{"compound": "silanol-terminated SiO₂ (α-cristobalite, (101) face) with 4.9 single ≡Si–OH sites per nm²", "system": "Ru atom (in C5H5Ru; bonded to 5 C, and to 2 O of the surface) of the adsorbed product of the step O-H* + RuCp2 → O-Ru(C5H5)* + CpH, at a coverage of 0.61/nm²", "method": "r2SCAN ΔSCF on r2SCAN+rVV10 geometries", "remark": "not checked against measurements; the product may have lower forms; less sure for a transition metal in a compound", "core-level Ru 3d5/2 binding-energy shift (relative to Ru bonded to 10 C in gaseous RuCp2) [eV]": 0.68, "initial-state part of the Ru 3d5/2 shift (relative to Ru bonded to 10 C in gaseous RuCp2) [eV]": 0.83, "final-state (screening) part of the Ru 3d5/2 shift (relative to Ru bonded to 10 C in gaseous RuCp2) [eV]": -0.15}
{"compound": "clean RuAl(110)", "system": "surface Ru atom (bonded to 6 Al and 4 Ru, and to C of the adsorbate; level with the adsorbate-free surface's top heavy atom; one of 2 alike) beside reacted CF (split into C (on Al and Ru) and F (on Al and Ru)), at a coverage of 1.00/nm²", "method": "r2SCAN ΔSCF on r2SCAN+rVV10 geometries", "remark": "its lab check passed, but had no case like this; other products may be lower", "core-level Ru 3d5/2 binding-energy shift (relative to the substrate's own line) [eV]": 0.51, "initial-state part of the Ru 3d5/2 shift (relative to the substrate's own line) [eV]": 0.44, "final-state (screening) part of the Ru 3d5/2 shift (relative to the substrate's own line) [eV]": 0.07}